Simulation summary

compound & symmetry & system & functional & remark & result \\
\hline
magnesite (MgCO$_3$) & R$\bar{3}$c & -4.5% uniaxial strain along [1-100] & DFT-PBEsol & - & energy relative to the unstrained cell 13.49 meV/atom; uniaxial stress, positive in tension -10.09 GPa \\
Cu2AlBS4 & I-4 & +1.6% biaxial strain in the (001) plane & SevenNet-0 (machine-learned potential) & - & energy relative to the unstrained cell 2.719 meV/atom; mean in-plane stress, positive in tension 1.630 GPa \\
CaB2SiO6 & R-3 & +1% biaxial strain in the (11-20) plane & DFT-PBEsol & - & energy relative to the unstrained cell 1.700 meV/atom; mean in-plane stress, positive in tension 2.850 GPa \\
Al2 B1 Ga1 P4 & P3m1 & +1% biaxial strain in the (0001) plane & optPBE-vdW & - & energy relative to the unstrained cell 2.228 meV/atom; mean in-plane stress, positive in tension 1.892 GPa \\
Sn2Ge5Si & P3m1 & +3% uniaxial strain along [0001] & AM05 & - & energy relative to the unstrained cell 8.385 meV/atom; uniaxial stress, positive in tension 3.244 GPa \\
InGa4As2Sb3 & R3m & +1.5% uniaxial strain along [0001], other dimensions held & PET-OMat-S (machine-learned potential) & - & energy relative to the unstrained cell 1.919 meV/atom; uniaxial stress, positive in tension 1.410 GPa \\
Cu2ScAlSe4 & I-42m & +0.5% biaxial strain in the (001) plane & BLYP & - & energy relative to the unstrained cell 0.252 meV/atom; mean in-plane stress, positive in tension 0.338 GPa \\
ordered In$_{0.6}$Ga$_{0.4}$P$_{0.4}$Sb$_{0.6}$ & R3m & +1% uniaxial strain along [0001], other dimensions held & DFT (r2SCAN) & - & energy relative to the unstrained cell 1.008 meV/atom; uniaxial stress, positive in tension 1.101 GPa \\
ordered Mo$_{0.25}$W$_{0.75}$O$_3$ & Pm & +1.6% biaxial strain in the (001) plane, other dimensions held & hybrid DFT (HSE06) & - & energy relative to the unstrained cell 8.043 meV/atom; mean in-plane stress, positive in tension 5.553 GPa \\
L12-ordered Au$_3$Cu & - & +2.4% shear strain between [110] and [001] & WC & - & energy relative to the unstrained cell 1.074 meV/atom; shear stress 1.041 GPa \\
wurtzite Si$_{0.5}$Ge$_{0.5}$ & - & -2.4% biaxial strain in the (0001) plane & Tersoff (force field) & - & energy relative to the unstrained cell 16.00 meV/atom; mean in-plane stress, positive in tension -5.176 GPa \\
ordered AlAs$_{0.5}$Sb$_{0.5}$ & P3m1 & -0.5% biaxial strain in the (0001) plane & TM & - & energy relative to the unstrained cell 0.561 meV/atom; mean in-plane stress, positive in tension -0.704 GPa \\
C38-type MnAlGe & - & -2% biaxial strain in the (110) plane & hybrid DFT (HSE06) & doubtful & energy relative to the unstrained cell 7.040 meV/atom; mean in-plane stress, positive in tension -3.643 GPa \\
InGa2P3 & Cmc21 & -2.4% biaxial strain in the (100) plane & PET-MAD-S 1.6 (machine-learned potential) & - & energy relative to the unstrained cell 12.77 meV/atom; mean in-plane stress, positive in tension -3.977 GPa \\
Sn6SiC & P3m1 & +1.5% biaxial strain in the (0001) plane, other dimensions held & GFN1-xTB (tight binding) & - & energy relative to the unstrained cell 4.361 meV/atom; mean in-plane stress, positive in tension 1.666 GPa \\
B1 P1 & P$\bar{6}$m2 & -1% uniaxial strain along [1-100] & DFT (LDA) & - & energy relative to the unstrained cell 1.881 meV/atom; uniaxial stress, positive in tension -3.891 GPa \\
β1-Cu$_3$Al & - & -0.75% uniaxial strain along [111] & EAM (force field) & - & energy relative to the unstrained cell 0.564 meV/atom; uniaxial stress, positive in tension -2.246 GPa \\
baddeleyite-type TiO$_2$ & - & +1.5% biaxial strain in the (001) plane & DFT-PBEsol & - & energy relative to the unstrained cell 5.287 meV/atom; mean in-plane stress, positive in tension 5.715 GPa \\
Mo2 Se2 Te4 W1 & P$\bar{6}$m2 & -3% biaxial strain in the (0001) plane & DFT (LDA) & - & energy relative to the unstrained cell 26.59 meV/atom; mean in-plane stress, positive in tension -6.345 GPa \\
wurtzite GaP & - & -0.75% biaxial strain in the (10-10) plane & DFT (r2SCAN) & - & energy relative to the unstrained cell 1.419 meV/atom; mean in-plane stress, positive in tension -1.515 GPa \\
Ga1 S1 Se1 Tl1 & C2/m & +1.5% uniaxial strain along [100] & rVV10 & - & energy relative to the unstrained cell 0.652 meV/atom; uniaxial stress, positive in tension 0.547 GPa \\
ordered InP$_{0.5}$As$_{0.5}$ & R3m & +3% biaxial strain in the (0001) plane, other dimensions held & MS1 & - & energy relative to the unstrained cell 20.21 meV/atom; mean in-plane stress, positive in tension 3.735 GPa \\
Ir2 Pt1 Ti3 & P4/mmm & +1.2% biaxial strain in the (001) plane & hybrid DFT (HSE06) & doubtful & energy relative to the unstrained cell 5.132 meV/atom \\
HfTiS4 & P-3m1 & +3.6% biaxial strain in the (0001) plane, other dimensions held & PET-MAD-S 1.6+D3(BJ) (machine-learned potential) & - & energy relative to the unstrained cell 27.27 meV/atom; mean in-plane stress, positive in tension 5.413 GPa \\